Simulation summary

Formula	System	Functional	Remark	Initial-state O 1s core-level shift (CLS) from the mean O binding energy in the defect-free film [eV]	ΔE_B(O 1s, initial state) with respect to the same site in the defect-free cell [eV]
melt-quenched amorphous InGaZnO₄ (quench rate 3 K/ps)	O atom (bonded to 2 Ga and 1 Zn; 2.56 Å from the defect) at interstitial H (charge +1; as a hydroxyl; nearest metals Ga at 2.3 Å, Ga at 2.7 Å, In at 2.8 Å, Zn at 2.9 Å and In at 3.0 Å)	r2SCAN	not checked against measurements; a learned potential made the glass; includes a lasting rearrangement of the glass; without the cell's charged background, about 0.2 eV higher per unit of positive charge; with the core hole its sign may differ	0.07	-0.12
amorphous multicomponent oxide with In, Ga and Zn cations in a mole ratio of 2:2:1	O atom (bonded to 4 In; 3.68 Å from the defect) at interstitial H (charge -1; as H on metal; nearest metals Zn at 1.6 Å, In at 2.0 Å, In at 3.3 Å, Ga at 3.4 Å and In at 3.6 Å)	r2SCAN	not checked against measurements; a learned potential made the glass; usually not the lowest form at this charge; includes a lasting rearrangement of the glass; without the cell's charged background, about 0.2 eV higher per unit of positive charge; with the core hole its sign may differ	-0.09	-0.06